Computed values

zinc blende ZnTe, As_Te, charge -1 by r2SCAN -> off-center displacement of As 0.00 Å